First-principles data

r²SCAN+rVV10 predicts that the 121Sb Mössbauer spectrum of CsGeSbTe3 [P21/m] has a Sb isomer shift δ (vs. InSb) of -6.99 mm/s, a signed quadrupole coupling constant (QCC) of Sb of -1.00 mm/s, an antimony electric field gradient (Vzz) of 2.27 ×10²¹ V/m² and an EFG asymmetry parameter η at the Sb site of 0.84.